Computed values

Q: What does DFT-PBEsol give for As1 Fe3 Pt3 Sb2 (P-6)?
A: The net magnetization is 0.91 Bohr magnetons per atom.

Q: What does DFT-PBEsol give for Co1 Ni2(0001) surface (P-3m1) (12.0 Å slab)?
A: The net magnetization is 1.03 Bohr magnetons per atom.

Q: What does DFT-PBE give for Mo1 Ni1 Si1(110) surface (F-43m) (5.9 Å slab)?
A: The net magnetization is 0.20 Bohr magnetons per atom.

Q: What does RPBE give for Co1 Ni1 Ru1(001) surface (P21/m) (12.3 Å slab)?
A: The net magnetization is 0.72 Bohr magnetons per atom.

Q: What does DFT-PBE give for O9 Ru1 Sr3 Ti2 (P-3m1)?
A: The net magnetization is 0.13 Bohr magnetons per atom.

Q: What does DFT (r2SCAN) give for the (111) surface of L12 Fe3Pd (Pm-3m) (6.5 Å film)?
A: The net magnetization is 2.33 Bohr magnetons per atom.

Task: estimate the DFT-PBE result for B2 Co3 Ni1(110) surface (Fmm2) (3.6 Å slab).
Answer: net magnetization 0.61 Bohr magnetons per atom

Q: What does DFT-PBEsol give for As1 Fe2(100) surface (P4/nmm) (3.6 Å slab)?
A: The net magnetization is 1.53 Bohr magnetons per atom.

Task: estimate the DFT-PBEsol result for bcc Fe(110) surface (Im-3m) (17.7 Å slab).
Answer: net magnetization 2.21 Bohr magnetons per atom

Q: What does DFT (LDA) give for a (001) surface slab of O5 Ti3 (~10 Å thick)?
A: The net magnetization is 0.00 Bohr magnetons per atom.

Task: estimate the DFT-PBE result for Fe5 Ni2(100) surface (C2/m) (8.2 Å slab).
Answer: net magnetization 2.07 Bohr magnetons per atom

Task: estimate the DFT-PBE result for Mg1 Mn1 Ni4 Sn2 (P4/mmm).
Answer: net magnetization 0.49 Bohr magnetons per atom

Q: What does DFT-PBE give for Co1 Fe2 Ni1(110) surface (P4/mmm) (6.2 Å slab)?
A: The net magnetization is 2.06 Bohr magnetons per atom.

Q: What does LDA+U give for Ca1 Mn1 O6 Sr1 Ti1 (Pmmm)?
A: The net magnetization is 0.30 Bohr magnetons per atom.

Task: estimate the DFT-PBEsol result for a (001) surface slab of Co1 Ir1 (approximately 9 Å thick, {311} in cubic notation, with ruthenium replacing the outermost iridium) (remark: doubtful).
Answer: net magnetization 0.70 Bohr magnetons per atom

Task: estimate the DFT (LDA) result for Fe9 Mn1 N3 Ti2 (P-3m1).
Answer: net magnetization 0.43 Bohr magnetons per atom

Q: What does mBJ give for MgCr2Se4 (Fd-3m)?
A: The net magnetization is 0.86 Bohr magnetons per atom.

Task: estimate the DFT-PBEsol result for Ba1 O6 Ru1 Sr1 Zr1 (F-43m).
Answer: net magnetization 0.20 Bohr magnetons per atom

Task: estimate the DFT-PBEsol result for C3 Ta1 V2 (P-62c).
Answer: net magnetization 0.26 Bohr magnetons per atom

Q: What does DFT-PBEsol give for C1 Cr1 N2 Nb2(010) surface (Imm2) (6.5 Å slab)?
A: The net magnetization is 0.35 Bohr magnetons per atom.

Task: estimate the DFT-PBE result for Co1 Cu1 Ni1(11-20) surface (P3m1) (3.8 Å slab).
Answer: net magnetization 0.86 Bohr magnetons per atom

Task: estimate the DFT (LDA) result for O4 Ta1 Ti1 (Cmmm).
Answer: net magnetization 0.00 Bohr magnetons per atom

Q: What does DFT-PBEsol give for Co1 Fe1(010) surface (Cmmm) (15.9 Å slab)?
A: The net magnetization is 2.21 Bohr magnetons per atom.

Task: estimate the hybrid DFT (HSE06) result for RbFeCl3 (P63/mmc).
Answer: net magnetization 0.80 Bohr magnetons per atom